Formula, System, Theory, Remark, "Core-level Co 2p3/2 binding energy (from the Fermi level, calibrated to one measured line) [eV]"
pristine Co(0001), "surface Co atom (bonded to 9 Co, and to O of the adsorbate; 0.1 Å above the adsorbate-free surface's top heavy atom) beside intact adsorbed tricarbonyl(1,3-cyclohexadiene)ruthenium, at a coverage of 1.19/nm²", RPBE ΔSCF on r2SCAN+rVV10 geometries, "its lab check passed, but had no case like this; its calibration, in a metal, may not carry over; about the mean of a spin-split line", 778.05
bare W(110), "Co atom (in C5H5Co; bonded to 5 C, and to 4 W of the surface) of the adsorbed product of the step CoCp2 → Co(C5H5)* + C5H5*, coverage 0.88 per nm²", PBEsol ΔSCF on r2SCAN+rVV10 geometries, "its lab check passed, but had no case like this; its calibration, in a metal, may not carry over; the product may have lower forms; less sure for a transition metal in a compound", 778.73